Calculated properties

PBEsol on r2SCAN geometries run on aluminum in place of an zirconium atom in amorphous Ru50Zr50, mean value over the sites sampled (remark: the same calculation in r2SCAN missed its lab check; a learned potential made the glass; only 1 site gave a value; sites were chosen for an easy hop of the host's atom) finished: activation energy of the vacancy hop relative to Zr's own (barrier difference less binding) = -0.03 eV
rev-vdW-DF2 run on CH3(ads) on Mo(321), surface cell area 1.11 nm² (remark: the surface itself rearranges) finished: work function (12.6 per nm²) = 4.09 eV, mean Bader charge per adsorbate (12.6 per nm²) = -0.48 e, work function (13.5 per nm²) = 3.95 eV, mean Bader charge per adsorbate (13.5 per nm²) = -0.48 e
HSE06 run on sapphire (Al2O3), C on the O site, charge +1, spin 1/2, about C1 symmetry, nucleus: O with 4 Al at 1.84 to 2.17 Å, 2.51 Å from the atom with the most spin (remark: this charge is never the stable one) finished: isotropic ¹⁷O hyperfine coupling a = -30.1 MHz, axial ¹⁷O hyperfine coupling b (A∥ = a + 2b) = -9.64 MHz, quadrupole coupling eQVzz/h of ¹⁷O = 2.15 MHz, field-gradient asymmetry η = 0.21, net spin on the atom (in its Voronoi cell) = 0.059 electrons, net s spin on the atom (in its PAW sphere) = 0.004 electrons
transition-state theory on HSE06-D3(BJ)//r2SCAN+rVV10 with a CCSD(T) cluster correction run on otherwise H-passivated 4H-SiC(000-1), reaction NH2* → NH* + H* (decomposition of an adsorbed fragment; the group's H moves to a surface C atom that is two bonds from its site) at two neighbouring top atoms (C-NH2 and bare C), 0.98 nm² surface cell (remark: r2SCAN+rVV10 missed its lab check on barriers) finished: log10 of the rate constant of crossing the barrier in s⁻¹ (1100 °C) = 8.1, log10 of the rate constant of crossing the barrier in s⁻¹ (1350 °C) = 8.9, log10 of the rate constant of crossing the barrier in s⁻¹ (1600 °C) = 9.4
r2SCAN+rVV10 run on Si(001)-(2×1) slab with the remaining surface sites passivated by hydrogen, band of the Ge-Si stretch of SiH3 bonded to Ge (mixed with the motion of the slab's own bonds; one mode per cell) at the reacting site after the step Si2H6(g) → SiH3* + SiH3* (at the two atoms of one dimer (bare Si and bare Ge)), cell area 2.4 nm² (remark: the product may have lower forms) finished: mean length of the stretching bonds = 2.372 Å, Cartesian force constant between the bond's two atoms (along the bond) = 8.6 eV/Å², share of the named motion in the band = 77 %
LAK ΔSCF on r2SCAN geometries run on a-InGaZnO4 at a low density of 5.53 g/cm³, Zn atom (neighbours O at 1.98, 2.05, 2.08 and 2.09 Å; H at 1.75 Å; nearest metal Ga at 3.03 Å; 1.75 Å from the defect) at interstitial H (charge -1; as H on metal; nearest metals Zn at 1.8 Å, In at 1.9 Å, Ga at 2.6 Å, Zn at 2.7 Å and Ga at 3.4 Å) (remark: not checked against measurements; a learned potential made the glass; usually not the lowest form at this charge; without the cell's charged background, about 0.2 eV higher per unit of positive charge) finished: core-level Zn 2p binding-energy shift (relative to its element's mean in the defect-free film) = 0.11 eV
HSE06 (partly with r2SCAN force constants) + T-matrix and Boltzmann transport run on BN (space group F-43m), W on B's site, charge +1, 2 unpaired electrons, no free-carrier scattering, 1e20 defects/cm³ (remark: the same calculation in r2SCAN missed its lab check on dopants that give free carriers; leaves out scattering by the defect's spin or reorientation; from a small supercell, whose images affect the defect strongly) finished: mean phonon-defect scattering rate from the mass change alone (3 THz) = 8.7 ns⁻¹, mean phonon-defect scattering rate from the mass change alone (4 THz) = 71 ns⁻¹, mean phonon-defect scattering rate from the mass change alone (6 THz) = 660 ns⁻¹, mean phonon-defect scattering rate from the mass change alone (8 THz) = 120 ns⁻¹, mean phonon-defect scattering rate from the mass change alone (12 THz) = 57 ns⁻¹, mean phonon-defect scattering rate from the mass change alone (16 THz) = 55 ns⁻¹
HSE06 ΔSCF on r2SCAN+rVV10 geometries run on hydroxylated monoclinic HfO2(-111) surface (2.3 terminal OH/nm², 2.3 bridging OH/nm²), surface Hf atom (bonded to 6 O, and to O of the adsorbate; 1.9 Å below the adsorbate-free surface's top heavy atom; one of 2 alike) beside intact adsorbed CoCp(CO)2, θ = 0.76 nm⁻² (remark: its lab check passed, but had no case like this; a bond of the surface opens; less sure, as electrons probably drifted into a level that the hole pulls down; less sure for a transition metal in a compound) finished: core-level Hf 4f7/2 binding-energy shift (relative to the substrate's own line) = 0.17 eV
r2SCAN on r2SCAN+rVV10 geometries run on freestanding (001)-oriented Hf0.5Zr0.5O2 thin film 6 cation layers thick, cut from the ferroelectric orthorhombic Pca2_1 phase, polar axis: c, cation order: alternating Hf/Zr planes, HF uptake per face: 2 per 26 Å² cell, face labels: by as-cut polarization (remark: not checked against measurements; the film left that phase as it relaxed, and what it became depends on the search; rough, as the bare film leaves this phase) finished: energy change from the bare film (per HF taken up, negative if favorable) = -2.260 eV
rev-vdW-DF2 run on 4-atom silver nucleus on the clean InP(110) surface, most stable configuration found, no reaction with the surface (remark: the same calculation in r2SCAN+rVV10 missed its lab check; an atom lies within the surface) finished: binding energy per atom against isolated adatoms (positive if bound) = 0.49 eV, energy to detach one atom as an isolated adatom = 0.77 eV, energy per atom relative to the bulk metal = 0.57 eV, binding energy per atom against free atoms (positive if bound) = 2.19 eV, energy to split into adsorbed clusters of 2 and 2 atoms = 0.05 eV
PBEsol on r2SCAN geometries run on GaN (space group P63mc), Ca on Ga's site at the extrinsic stacking fault on (0001), charge -1 (remark: not checked against measurements) finished: segregation energy (on the site nearest the fault plane, negative if bound, from the side of the polar fault on which the guest's energy is lower) = 0.357 eV, segregation energy (on the lowest site near the fault, negative if bound, from the side of the polar fault on which the guest's energy is lower) = 0.166 eV
optB88-vdW//rev-vdW-DF2 run on CHNH2(ads) → NH2(ads) + CH(ads) on RuAl(100) with Al termination (remark: not checked against measurements) finished: reaction energy (each species adsorbed separately) = -0.82 eV
HSE06 run on α-BeO, vacancy-mediated C diffusion on the O sublattice, path: the lowest for long-range travel within one plane, charge 0 (remark: a rival form or path lies close; not checked against measurements) finished: migration volume (positive if pressure raises the barrier) = 4.0 Å³, slope of the migration barrier with tensile biaxial strain in the (001) plane = -112 meV/%, slope of the migration barrier with tensile strain under uniaxial stress along [100] (minimum over orientations) = -67 meV/%, slope of the migration barrier with tensile strain under uniaxial stress along [100] (maximum over orientations) = -10 meV/%
r2SCAN run on ZrO2 in the polar orthorhombic Pca2_1 structure with Ta replacing 12.5% of the cations and 3.12% of the cation sites left empty for charge compensation, zero stress, single Zr27Ta4O64 SQS, homogeneous polarization switching via Pbcm, O ions crossing the cation planes (remark: not checked against measurements) finished: switching barrier = 135.8 meV per formula unit, energy of the reversed state relative to the start, with the dopants left in place = 3.4 meV per formula unit, spontaneous polarization (half the charge switched along c) = 68.3 μC/cm²
HSE06 ΔSCF run on HfO2/Si(001) stack, Si atom (bonded to 2 O at 1.65 to 1.66 Å and 2 Si at 2.34 to 2.38 Å; 0.5 Å into the Si from the interface) in a stack (remark: atoms' shifts narrowly missed their lab check; one small model of the interface; the frozen core made Si's shifts 12% too large in test molecules) finished: core-level Si 2p binding-energy shift (relative to the mean line inside the Si) = 1.67 eV
r2SCAN+rVV10 on rescaled PBEsol geometries run on WSi2, (3 3 -2) surface, C11b structure, unreconstructed, vicinal to (110), second lowest-energy edge termination in PBEsol at midway chemical potentials, whose least coordinated atom is Si with 5 neighbours, stoichiometric (remark: not checked against measurements) finished: surface energy = 2.82 J/m²
r2SCAN run on non-crystalline In–Ga–Zn oxide with [In]:[Ga]:[Zn] = 5:1:3, O atom (bonded to 3 In and 1 Zn; to 3 In without the defect; 3.58 Å from the defect) at interstitial H (charge -1; as H on metal; nearest metals Zn at 1.7 Å, In at 1.9 Å, In at 2.9 Å, Zn at 3.1 Å and In at 3.5 Å) (remark: such values missed their lab check; a learned potential made the glass; usually not the lowest form at this charge; includes a lasting rearrangement of the glass) finished: quadrupole coupling C_Q of ¹⁷O = 3.54 MHz, field-gradient asymmetry η = 0.84
r2SCAN+rVV10 run on amorphous hydrogenated silicon nitride (SiN:H) with 20 atomic percent hydrogen (simulation cell Si44N62H26), reaction Si-H + H2O → Si-OH + H2 of one molecule with one Si-H bond, single 1.48 Å bond chosen as typical, d(Si–H) = 1.48 Å and d(Si–N) = 1.73, 1.74, 1.81 Å at the attacked Si, leaving H coordinated to 1 Si (remark: the glass is a bond-switching model) finished: zero-point correction to the energy of the molecule beside the bond before it reacts (relative to the free gas and the empty glass) = 0.10 eV, zero-point correction to the transition-state energy (relative to the free gas and the empty glass) = 0.03 eV, zero-point correction to the reaction energy (from the free gas and the empty glass, with the by-product removed to the gas) = -0.16 eV
ωB97M-V//ωB97X-D3(BJ) run on the gas-phase dissociation GeCl2(C2H4)⁺ → GeCl(C2H4)⁺ + Cl (remark: not checked against measurements) finished: dissociation energy at 0 K = 1.75 eV
HSE06 on r2SCAN geometries run on indium gallium oxide (amorphous, 1 In per 1 Ga), O atom (bonded to 1 In and 2 Ga; 2.66 Å from the defect) at interstitial H (charge -1; as H on metal; nearest metals Ga at 1.5 Å, In at 1.9 Å, In at 3.1 Å, Ga at 3.2 Å and Ga at 3.2 Å) (remark: such values missed their lab check; a learned potential made the glass; usually not the lowest form at this charge) finished: quadrupole coupling C_Q of ¹⁷O = 6.29 MHz
harmonic transition-state theory on RPBE//rev-vdW-DF2 run on reaction HiPr-amd* → iPr-amd* + H* on Al-terminated θ-CuAl2(001), HiPr-amd: N,N'-diisopropylacetamidine, iPr-amd: N,N'-diisopropylacetamidinate finished: log10 of the forward rate constant in s⁻¹ (200 °C) = 2.9, log10 of the forward rate constant in s⁻¹ (300 °C) = 4.8, log10 of the forward rate constant in s⁻¹ (400 °C) = 6.2, log10 of the backward rate constant in s⁻¹ (300 °C, per site at unit coverages) = -3.0, log10 of the reaction probability per collision from the gas (300 °C) = -16.5
B3LYP-D4/C-PCM run on intermediate INT1 of aqueous-phase Si–N bond scission by OH⁻ in the Si3N4 model cluster Si(NH2)2F-NHSiH3, 3 further explicit waters, etchant at 1 mol/L, associative path; at this point: adduct finished: Si-N distance (bond to the leaving group) = 1.755 Å, Si-O distance (new bond) = 1.785 Å, angle between the new bond and the bond to the leaving group = 94 degrees
transition-state theory on rev-vdW-DF2//r2SCAN+rVV10 run on amorphous SiO2 film surface with an areal OH density of 4.1/nm², reaction [C2H3O2]* + Ru(C6H6)(chd) → [C2H3O2]Ru(C6H6)* + chd (Ru(C6H6)(chd) = (benzene)(1,3-cyclohexadiene)ruthenium) at a full inhibitor layer of acetic acid (bound by AcOH + OH* → C2H3O2* + H2O; 3.4 per nm²), less one molecule per cell,, 1.45 nm² slab cell, gas phase at 10 Pa (remark: not checked against measurements; from a constrained structure, not a true saddle; one patch of a glass that a learned potential made; the constraint may raise the top; the slab has a lower form; the true top may be higher; with estimated vibrations) finished: log10 of the rate constant of the reaction from the adsorbed state in s⁻¹ (250 °C) = -16.5
ωB97M-V//PBE0-D3(BJ) run on gas-phase reaction Si(NHEt)(NMe2)3 → Si(NMe2)3 + NHEt (remark: not checked against measurements) finished: bond dissociation enthalpy at 298 K = 447.3 kJ/mol, Gibbs energy of reaction at 298 K and 1 bar = 384 kJ/mol, Gibbs energy of reaction at 500 K and 1 bar = 340 kJ/mol, Gibbs energy of reaction at 700 K and 1 bar = 297 kJ/mol
RPA@PBEsol//r2SCAN+rVV10 run on adsorbed PH3 on unpassivated Ge(100) with a p(2×2) buckled-dimer reconstruction, undissociated, 0.78 molecules/nm² (remark: not checked against measurements) finished: adsorption energy (negative if bound) = -0.81 eV
r2SCAN+rVV10 run on β-Si3N4(0001) with 6.0 × 10¹⁴ NH2/cm² and 6.0 × 10¹⁴ NH/cm², etch step (*N)2SiF2 + MeOH(g) → (*N)SiF2(OCH3) + *NH (MeOH breaking the Si-N back bond; once the site has reacted with 1 HF; the site also has a dative bond to *NH2), 1.50 nm² surface cell (remark: other bonds change too) finished: change in the cell's outward dipole (with the products adsorbed, from the surface before the step) = 0.11 e Å
r2SCAN run on InAs (space group #216), 1/2[1-10](111) slip, shuffle-type slip, both in-plane axes shortened by 2% (remark: not checked against measurements) finished: unstable stacking fault energy (relaxed only along the normal) = 814 mJ/m², fraction of the slip at the energy's maximum (relaxed only along the normal) = 0.5, greatest restoring stress (relaxed only along the normal) = 6.46 GPa
RPBE//r2SCAN+rVV10 run on Cu (111), bare, reaction ethanedithiol → HS* + C2H4* + HS* (in which further bonds part too; ethanedithiol = 1,2-ethanedithiol), 0.88 nm² supercell (remark: r2SCAN+rVV10 missed its lab check on barriers) finished: activation barrier (from the adsorbed state) = 0.63 eV, transition-state energy (relative to the separated reactants) = 0.91 eV
RPBE//r2SCAN+rVV10 run on initially bare Ni(100), after adsorbing 12.5 H per nm², reaction 1/2 H2(g) → H(surface), 0.96 nm² cell (remark: r2SCAN+rVV10 missed its lab check; its electronic state is in doubt) finished: mean reaction energy (from zero up to this coverage) = -0.37 eV, mean reaction energy (from 8.3 per nm² up to this coverage) = -0.37 eV
transition-state theory on CCSD(T)//PBE0-D3(BJ) run on gas-phase reaction PEt3 → PHEt2 + C2H4 (remark: not checked against measurements) finished: log10 of the high-pressure rate constant in s⁻¹ (200 °C) = -20.0, log10 of the high-pressure rate constant in s⁻¹ (300 °C) = -14.0, log10 of the high-pressure rate constant in s⁻¹ (400 °C) = -9.9
scalar-relativistic Hartree-Fock run on free pair of neutral scandium and silver atoms, lowest-lying state found, central collision (b = 0), energy in the centre-of-mass frame (remark: not checked against measurements) finished: distance of closest approach (at 1 eV) = 2.234 Å, distance of closest approach (at 3 eV) = 1.991 Å, distance of closest approach (at 10 eV) = 1.658 Å, distance of closest approach (at 30 eV) = 1.363 Å, distance of closest approach (at 100 eV) = 1.059 Å, distance of closest approach (at 300 eV) = 0.817 Å
rev-vdW-DF2 run on H-transfer step from adsorbed CHNH2 to the W(110) surface, CHNH2* → CNH2* + H* (remark: not checked against measurements) finished: reaction energy (each species adsorbed separately) = -0.59 eV